DFT results

Within r²SCAN+rVV10, the bilayer of MoSSe (Se-Mo-S from the bottom) over MoSSe (S-Mo-Se from the bottom) along the sliding path from AbA BcB to AbA CaC (out-of-plane pressure of 2 GPa, stacking labeled bottom to top, anions in uppercase) (remark: not checked against measurements) is found to have a maximum interlayer shear stress of 721 MPa, a monolayer (1L) 2D stiffness C11 of 132.2 N/m and a monolayer (1L) 2D stiffness C12 of 31.5 N/m. a GaSe-type Ga2SeTe homobilayer with Se-terminated inner faces, Te-terminated outer faces and Ga pairs mid-layer, sliding from the AbbA BccB to the AbbA CaaC stacking (atomic planes listed from the bottom, A/B/C for anions and a/b/c for cations) was studied in r²SCAN+rVV10 (remark: not checked against measurements; the shear stress is rough), where its maximum interlayer shear stress equals 294 MPa.